First-principles data

r²SCAN gives Cu3Te2 (P4mm) (remark: +1.01 eV on another face) a r2SCAN adsorption energy of H relative to that of CO of 1.46 eV.